Calculated properties

With HSE06, we obtain for cubic NiLu2S4 (Fd-3m) (remark: not the ground state) a total magnetic moment per atom of 0.29 μB per atom.

With PBEsol, we obtain for orthorhombic Co5Mn3 (Pmm2) a total magnetic moment per atom of 0.34 μB per atom.

With r²SCAN, we obtain for MoCo3 (R-3m) (on the lattice of TaCo3) a total magnetic moment per atom of 0.42 μB per atom.

Calculations on tetragonal K2BaIrO4 (I-4m2) (under biaxial strain of +1% in the (001) plane) with PBEsol yield a total magnetic moment per atom of 0.00 μB per atom.

With rev-vdW-DF2, we obtain for rhombohedral Fe2AsI (R3m) (at p = 1.5 GPa) a total magnetic moment per atom of 0.50 μB per atom.

Calculations on orthorhombic Ni2Co7 (Immm) (same cell size and shape as Ni2Cu7) with optPBE-vdW yield a total magnetic moment per atom of 1.41 μB per atom.

With r²SCAN, we obtain for rhombohedral Zr4Ir2Co (R-3m) a total magnetic moment per atom of 0.18 μB per atom.

With r²SCAN, we obtain for Co2Ag3Cu3 (Amm2) a total magnetic moment per atom of 0.43 μB per atom.